[r²SCAN+rVV10] thallium vanadium selenide (Tl3VSe4) (space group I-43m): total magnetic moment per atom = 0.00 μB per atom